We ran r²SCAN+U and HSE06 on Ba2 Mn1 O6 Ta1 (I4/mmm) and found that its low-frequency dielectric constant is 29. When Mo1 O4 V1 Zn1 (C2/c) is calculated with r²SCAN+U and HSE06, the low-frequency dielectric constant is 12.